DFT results

| crystal | symmetry | theory | result |
|---|---|---|---|
| W4V4Hf | Imm2, orthorhombic | r2SCAN | average bond length from V to its 14 closest atoms 2.881 Å |
| Nb3VMo2Al2 | C2 | r2SCAN | average bond length from V to its 14 closest atoms 2.931 Å; average bond length from Nb to its 14 closest atoms 2.935 Å |